Measurements on unstrained TiO2 (brookite, Pbca) find a band gap of 3.2 eV (approximate). Calculations on brookite (titanium dioxide) (-3% axial strain in the [001] direction) with DFT-LDA yield a calculated direct gap Eg,dir of 2.164 eV.